DFT results

Calculations on Mo(CO)6 adsorbed on a full inhibitor layer of butyl(dimethylamino)dimethylsilane (bound by SiMe2(nBu)(NMe2) + H* → SiC6H15* + C2H7N; 2.1 per nm²) on OH-terminated amorphous SiO2 (4.1 OH nm⁻²) (slab cell with a surface area of 1.45 nm²) with r2SCAN+rVV10 (remark: not checked against measurements; one patch of a glass that a learned potential made; the slab has a lower form) yield an E_ads of the molecule (negative = bound) of -0.46 eV.